crystal & symmetry & system & method & remark & result \\
\hline
rhombohedral SnTa$_3$(PO$_4$)$_6$ & No. 146 & - & PBEsol+U & - & k²_max (thickness-shear mode) 7.8 %; largest effective e$_{31}$ of a substrate-clamped film 0.57 C/m2; maximum energy harvesting figure of merit 3.6 GPa \\
monoclinic CuFe$_2$(P$_2$O$_7$)$_2$ & No. 14 & - & r2SCAN+U & without LO-TO splitting & highest-frequency Γ mode without LO–TO splitting 1301 cm-1 \\
α-quartz-type GaAsO$_4$ & No. 152 & free holes & HSE06 + SOC & The holes are so heavy that they may hop rather than move in bands, which the calculation assumes & S at carrier concentration 1e+18 cm⁻³ and T = 900 K 892 μV K⁻¹; S at carrier concentration 1e+19 cm⁻³ and T = 900 K 694 μV K⁻¹; S at carrier concentration 1e+20 cm⁻³ and T = 900 K 496 μV K⁻¹; S at carrier concentration 1e+21 cm⁻³ and T = 900 K 296 μV K⁻¹ \\
cubic CaTa$_2$O$_6$ & No. 200 & - & DFT-r2SCAN & - & E$_{coh}$ (SOC) 6.99 eV per atom \\
monoclinic Sr$_2$HfMoO$_6$ & No. 14 & - & r2SCAN+U & without LO-TO splitting & highest-frequency Γ mode without LO–TO splitting 814 cm-1 \\
orthorhombic Al$_5$Sb$_3$Te$_3$ & No. 25 & absolute temperature 300 K & r2SCAN+rVV10 & - & intragranular κ$_{lat}$ along the a axis (grain size 100 nm) 7.6 W/(m·K); lattice thermal conductivity along the b axis within a single 100 nm grain 2.9 W/(m·K); κ$_L$ along c in a single 100 nm grain 3.7 W/(m·K) \\
trigonal Bi$_4$InSe$_7$ & No. 164 & - & r2SCAN+rVV10 & has imaginary modes & largest imaginary phonon frequency -81 cm-1; ω$_{max}$ 181 cm-1 \\
tetragonal ordered MgTe$_{0.8}$S$_{0.2}$ & No. 119 & - & r2SCAN+rVV10 & - & calculated E$_g$ (direct) 2.77 eV; calculated SOC-corrected band gap 2.52 eV \\
HgZnTe2 & Pmn21 & holes & HSE06 + SOC & - & (PF/τ)_max (300 K) 3.4 ×10¹⁰ W/(m K² s); (PF/τ)_max (600 K) 11 ×10¹⁰ W/(m K² s); (PF/τ)_max (900 K) 22 ×10¹⁰ W/(m K² s) \\
BaMn(CO3)2 & R-3 & - & r2SCAN+U & - & total magnetic moment per atom 0.00 μB per atom \\
rhombohedral MgZr$_2$N & No. 166 & - & DFT-r2SCAN & - & rms vibrational amplitude of magnesium in the c direction at 298 K 0.086 Å; r.m.s. amplitude of thermal vibration of Mg transverse to the c-axis at T = 298 K 0.109 Å; rms vibrational amplitude of zirconium in the c direction at 298 K 0.070 Å; r.m.s. amplitude of thermal vibration of Zr transverse to the c-axis at T = 298 K 0.065 Å; rms vibrational amplitude of nitrogen in the c direction at 298 K 0.080 Å; r.m.s. amplitude of thermal vibration of N transverse to the c-axis at T = 298 K 0.071 Å \\
BaSn2O3 & C2/m & - & r2SCAN+rVV10 & has imaginary modes; without LO-TO splitting & highest-frequency Γ mode without LO–TO splitting 604 cm-1 \\